Simulation summary

Formula	Space group	Case	Theory	Remark	Share of 589 nm light that the free film absorbs [%]	Share of 193 nm light that the free film absorbs [%]
ScTaO4	P2/m, #10	two-dimensional structure, 1L nanosheet	rVV10	-	0.000	6.792
HfSSe	P21/m	sheet, 2 layers	HSEsol	-	1.282	24.77
CsH2I	Pmmn, #59	(100)-oriented surface, film 10.8 angstroms in thickness	HSE06	-	0.000	13.17
PbSnO3	C2/m, #12	(100)-oriented surface, film 6.3 angstroms in thickness	HSE06	-	0.000	7.209
LiCaSb	Pnma, #62	(001)-oriented surface, film 8.2 angstroms in thickness	HSE06	-	8.252	10.27
ordered W0.5Mo0.5STe	Pm, #6	two-dimensional structure, 1L nanosheet	rev-vdW-DF2	-	12.24	10.74
SiN2	Pa-3	(001) surface, 8.9 Å film	PBEsol	-	0.000	14.31
BSe	R-3m, #166	two-dimensional structure, number of layers: 2	rev-vdW-DF2	-	0.000	37.96
Zn2HfO4	Pbam	(010) surface, 14.4 Å film	r2SCAN	-	0.000	22.95
Ta2Nb	P-3m1, #164	(10-10)-oriented surface, film 4.0 angstroms in thickness	r2SCAN	-	15.78	7.281
HgS	Pmn2_1, #31	(100)-oriented surface, film 15.3 angstroms in thickness	r2SCAN	-	2.505	24.14
rock-salt KBr	-	(001)-oriented surface, film 9.8 angstroms in thickness	GW (G₀W₀@r2SCAN)	doubtful	0.000	0.000
GaN	-	thin film exposing the (110) face, thickness ≈ 8 Å, In substituted for the outermost Ga	r2SCAN	-	8.678	16.56
SnPtS2Se2	C2/m, #12	two-dimensional structure, 1L nanosheet	HSE06+D3	-	0.017	12.36
CdO	Fm-3m, #225	(001)-oriented surface, film 7.1 angstroms in thickness	SOGGA	-	2.928	6.791
ScAgSn	P-6m2	(11-20) surface, 9.3 Å film	r2SCAN	-	17.19	10.43